Calculated properties

| crystal | space group | functional | net magnetic moment μ [μB per atom] |
|---|---|---|---|
| Ba2LuAlO5 | No. 11 | DFT-r2SCAN | 0.00 |
| GaAl3Te6 | No. 6 | DFT-r2SCAN | 0.00 |
| CH2B3N3 | No. 25 | r²SCAN+rVV10 | 0.00 |
| RaAg2GeO4 | I222 | DFT-r2SCAN | 0.00 |
| NaCaCu2Sb2 | P4mm | r²SCAN+rVV10 | 0.00 |
| MgBe4S5 | No. 4 | r²SCAN+rVV10 | 0.00 |
| Sn2TeSe | No. 4 | r²SCAN+rVV10 | 0.00 |
| TiO2-OI | Pbca | r²SCANh | 0.00 |
| Li2Ni19Si6O32 | No. 160 | DFT-r2SCAN | 0.03 |
| HgNi3O2(TeO3)2 | R-3m | r²SCAN+U | 0.00 |
| NiV2O6 | No. 14 | DFT-r2SCAN | 0.00 |
| Ba3LaLu2ScO9 | R3 | DFT-r2SCAN | 0.00 |